First-principles data

[PBE+D3(BJ)] orthorhombic CaMg3H8 [#71], at 4.5 GPa: theoretical VBM–CBM gap = 2.53 eV
[HSE06@PBE] 1T-tin diselenide [#164]: theoretical VBM–CBM gap = 1.24 eV; vs experimental value: band gap = 0.97 eV (trigonal)